According to r2SCAN, S occupying a Si site at the coincidence-site-lattice Σ5 (310)[001] symmetric tilt boundary in fluorite CoSi<sub>2</sub> (Γ = 1/0.89 atoms/nm²) (remark: not checked against measurements) has a segregation energy from a substitutional site in bulk CoSi2 (negative if bound) (most stable site) of -1.34 eV.

At the PBEsol ΔSCF on r2SCAN+rVV10 geometries level, a surface Hf atom (bonded to 6 O, and to Cl of the adsorbate; 1.6 Å below the adsorbate-free surface's top heavy atom; one of 3 alike) beside reacted SiCl4 (split into Cl3Si (on Hf and O) and Cl (on Hf)) on surface-hydroxylated m-HfO<sub>2</sub>(-111) (2.3 OH_t and 2.3 OH_br per nm²) (adsorbed at a surface density of 0.76 × 10¹⁴ per cm²) (remark: its lab check passed, but had no case like this; its calibration, in a metal, may not carry over; other products may be lower; less sure for a transition metal in a compound) shows a core-level Hf 4f7/2 binding energy (from the vacuum level of the adsorbate-free surface, calibrated to one measured line) of 21.27 eV.

At the HSE06 (partly with r2SCAN force constants) + T-matrix and Boltzmann transport level, Ca on C's site in 3C-SiC (F-43m) (charge +3, 1 unpaired electron, Ca relaxed off the site, no free-carrier scattering, 1e20 defects/cm³, 300 K, relaxation-time approximation) (remark: the same calculation in r2SCAN missed its lab check on dopants that give free carriers; the defect's scattering is probably a little low; leaves out scattering by the defect's spin or reorientation; may not be converged in the phonon mesh; from a small supercell, whose images affect the defect strongly) shows a phonon frequency (below which 50% of the heat is carried) of 1.9 THz and a phonon mean free path (below which 50% of the heat is carried) of 1200 nm.

At the rev-vdW-DF2 level, the surface reaction Ni(CH<sub>2</sub>CHCH<sub>2</sub>)_ads → Ni(CH<sub>2</sub>CHCH)_ads + H_ads on NiSi(111), Ni/Si termination (remark: the barrier may be too low, as DFT didn't follow the whole path) shows a C-H distance in the transition state (breaking bond) of 1.75 Å, a magnitude of the transition state's imaginary frequency (rigid slab) of 866 cm-1, a net Bader charge on the adsorbate in the transition state of -0.96 e and a zero-point correction to the forward barrier of -0.16 eV.

According to r2SCAN, V_O in amorphous In-Ga-Zn-O (In:Ga:Zn = 3:1:1 at. ratio) (averaged over O sites with 2 In + 2 Zn neighbours) (remark: a learned potential made the glass; not checked against measurements) has an energy relative to the average O site (charge +2) of -0.13 eV.

At the r2SCAN ΔSCF on r2SCAN+rVV10 geometries level, an O atom (bonded to Ta of the surface) of reacted O3 (split into 3 × O (on Ta)) on clean, distorted cubic TaN(100) surface (adsorbed at a surface density of 0.65 × 10¹⁴ per cm²) (remark: its lab check passed, but had no case like this; the thin slab distorts; the surface is metastable, as it has a lower form; the slab is probably too thin, so it may be 0.4 eV off; other products may be lower) shows a core-level O 1s binding energy (from the Fermi level, calibrated to one measured line) of 529.92 eV.

At the r2SCAN level, a Zn atom (neighbours O at 1.96, 1.97, 2.01 and 2.17 Å; nearest metal Ga at 2.99 Å; 2.08 Å from the defect) at an O vacancy (charge +1; the missing O was bonded to 1 In, 1 Ga and 2 Zn; nearest metals Ga at 1.8 Å, Zn at 2.1 Å, Zn at 2.1 Å, In at 2.7 Å and In at 3.2 Å) in amorphous InGaZnO<sub>4</sub> (a-InGaZnO<sub>4</sub>) (remark: not checked against measurements; a learned potential made the glass; the isotropic part lacks core polarization; this form is never the stable one in HSE06) shows an isotropic ⁶⁷Zn hyperfine coupling of 76.1 MHz, a principal ⁶⁷Zn hyperfine value (smallest in size) of 71.2 MHz, a principal ⁶⁷Zn hyperfine value (middle in size) of 74.6 MHz and a principal ⁶⁷Zn hyperfine value (largest in size) of 82.6 MHz.

At the PBEsol level, wurtzite AlN with C on 4.17% of the anion sites and O on 4.17% of the anion sites (stress-free, Al48C2N44O2 cell, single domain) (remark: the same calculation in r2SCAN+rVV10 missed its lab check) shows a piezoelectric constant d33 of 6.7 pm/V, a piezoelectric constant d31 of -2.7 pm/V, a piezoelectric constant d15 of -3.0 pm/V and a piezoelectric constant d33,f of a clamped film (along c) of 5.01 pm/V.

According to rev-vdW-DF2, gaseous Al2(C5H10N)2H4 (C5H10N has SMILES C1CC[N-]CC1) (from the crystal with space group P21/c, 2 formula units per primitive cell) has a dipole moment of 0.00 D, a lowest harmonic wavenumber of 11 cm-1 and a mean Al-N bond length of 1.974 Å.

According to RPBE, one Mo adatom on the Cu(111) surface biaxially compressed by 3% (remark: not checked against measurements) has a hopping diffusion barrier in the easiest direction of 0.010 eV.

At the RPBE//r2SCAN+rVV10 level, the reaction GeH3* + H* → GeH2* + H2(g) (elimination from an adsorbed fragment; the group's H leaves with the other site's H, and its Ge atom bonds to that site) at the two atoms of one dimer (Si-GeH3 and Si-H) on otherwise H-saturated Si(001)(2×1) (2.36 nm² surface cell) (remark: not checked against measurements) shows a reaction energy (to the separated products) of 1.10 eV, a reaction energy (to the adsorbed products, before desorption) of 1.18 eV and a desorption energy of the gaseous product of -0.08 eV.

According to LDA, tetragonal P42/nmc ZrO<sub>2</sub> with Ba and Mo substituting 6.25% and 6.25% of the cations, respectively (zero pressure, one Zr<sub>28</sub>Ba<sub>2</sub>Mo<sub>2</sub>O<sub>64</sub> SQS) (remark: not checked against measurements) has a mean optical permittivity of 5.66.

At the B3LYP-D4/C-PCM with no outer waters level, the [Au(C<sub>2</sub>H<sub>8</sub>N<sub>2</sub>)(H<sub>2</sub>O)<sub>2</sub>]³⁺ complex in water (square planar, singlet, ligand bound by 2 amine N; ligand, in any protonation state: ethylenediamine) shows a highest harmonic wavenumber of 3714 cm-1.

According to rev-vdW-DF2, H atom transfer from adsorbed CH<sub>3</sub>CH to the Si-terminated C54-TiSi<sub>2</sub>(111) surface, leaving CH<sub>2</sub>CH* has a C-H distance in the transition state (breaking bond) of 1.75 Å, a magnitude of the transition state's imaginary frequency (rigid slab) of 541 cm-1, a net Bader charge on the adsorbate in the transition state of -1.28 e and a zero-point correction to the forward barrier of -0.14 eV.

At the HSE06//r2SCAN+rVV10 level, hydroxylated rutile SnO2(110), with 4.7 terminal OH and 4.7 bridging OH per nm², after adsorbing 1.6 HCl per nm² (1.29 nm² surface cell) (remark: sensitive to the slab's thickness) shows a shift of the vacuum level from the unmodified surface (against the potential deep in the slab) of 0.13 eV.

At the rev-vdW-DF2 level, the band of the umbrella of CH3 bonded to C (one mode per cell) at the reacting site before the step Et* + H* → C2H6 (earlier: C2H6 dissociates at a bond to H) on bare Ru(0001) (1.0 nm² cell) (remark: such values missed their lab check in r2SCAN+rVV10) shows a harmonic wavenumber of 1344 cm-1.

According to binary-encounter-Bethe (BEB) theory on Hartree-Fock orbitals with an ωB97M-V threshold, gaseous RuO2(OH) (name: hydroxodioxoruthenium) (remark: not checked against measurements; its ionization threshold is unsure; Hartree-Fock's electronic state may differ from DFT's) has a total electron-impact ionization cross section at 100 eV of 8.30 Å², a total electron-impact ionization cross section at 200 eV of 7.32 Å², a total electron-impact ionization cross section at 500 eV of 4.68 Å² and a total electron-impact ionization cross section at 1000 eV of 2.94 Å².

At the ωB97M-V//ωB97X-D3(BJ) level, the gas-phase dissociative electron attachment e⁻ + CoCl(OH) → Co(OH) + Cl⁻ (remark: not checked against measurements; spin-contaminated) shows a thermochemical threshold energy at 0 K of 0.86 eV.

At the one-shot HSE06 on r2SCAN+rVV10 orbitals and geometries level, a slab model of the tetragonal Hf<sub>0.5</sub>Zr<sub>0.5</sub>O<sub>2</sub> (110) surface (P42/nmc, free-standing, 8 cation layers) (indexed on a 3.6 × 3.6 × 5.2 Å cell, Hf and Zr in alternate planes, in-plane lattice relaxed, with areas as cut, bare) (remark: not checked against measurements; the k-mesh can miss a band edge) shows an electron affinity (from the bulk band edge, mean of both faces) of 2.96 eV.

According to TASK, N on O's site with added F near the interface of amorphous Al2O3 on amorphous InGaZnO4 (0.2 Å into the amorphous InGaZnO4 from interface 1) (remark: one site in one model; a metastable level in HSE06; the glass itself may hold the carrier; includes a wider rearrangement of the stack; its depth differs with its charge; the same calculation in HSE06 missed its lab check) has a transition level above valence band of amorphous InGaZnO4 (+4/+3) of 2.27 eV and a transition level above valence band of amorphous InGaZnO4 (+3/+2) of 1.57 eV.

According to LDA, wurtzite AlN with Ca on 16.7% of the cation sites and Ti on 16.7% of the cation sites (stress-free, one quasi-random Al32Ca8Ti8N48 cell, single domain) (remark: not checked against measurements) has an elastic constant C11 of 286 GPa, an elastic constant C12 of 140 GPa, an elastic constant C13 of 121 GPa, an elastic constant C33 of 230 GPa and an elastic constant C44 of 83 GPa.

According to r2SCAN+rVV10, HexSH adsorbed on dried amorphous SiO2, with strained, exposed Si and 1.4 free OH per nm² (molecular adsorption, coverage 0.69 nm⁻²) (remark: one small patch, and a learned potential made the glass; the surface is metastable, as it has a lower form) has a net Bader charge on the adsorbate of 0.11 e and a vacuum level shift on adsorption of -0.70 eV.

At the HSE06+rVV10 on r2SCAN+rVV10 geometries level, single W atom on suspended single-layer 1T-HfSe<sub>2</sub> with one V_Se in the top face (remark: not checked against measurements; may not be converged; a trap on the path costs more to leave; assumes that the spin changes freely) shows a barrier to pass through the sheet from where it lands (from above) of 1.65 eV and a barrier to pass through the sheet from where it lands (from below) of 1.90 eV.

According to ωB97M-V//ωB97X-D3(BJ), the gas-phase dissociation Se(SiH3)Cl⁺ → SeCl + SiH3⁺ (remark: not checked against measurements) has a dissociation energy at 0 K of 2.05 eV.